compound & symmetry & functional & 400–700 nm absorption cross section per volume of a sphere in water in the small-particle limit [μm²/μm³] & 700–1350 nm absorption cross section per volume of a sphere in water in the small-particle limit [μm²/μm³] \\
\hline
hexagonal Sn$_{3}$Ru$_{2}$Ti$_{3}$ & P-62m & r2SCAN meta-GGA & 9.5 & 3.5 \\
rhombohedral ZnPt$_{2}$Ba & R-3m & r2SCAN meta-GGA & 20 & 6.6 \\
tetragonal Pt$_{5}$TiMg$_{4}$ & P4/mmm & r2SCAN meta-GGA & 19 & 3.8 \\
Co4Ir & I4/m & r2SCAN meta-GGA & 12 & 3.9 \\